Computed values

crystal, space group, functional, remark, energy of mixing from SrPb3 and CaPb3 in the Pm-3m structure [meV/atom]
ordered Sr₀.₂₅Ca₀.₇₅Pb₃, "Im3̄m, #229", PBEsol, doubtful: it includes the strain energy of another functional's geometry, 0.122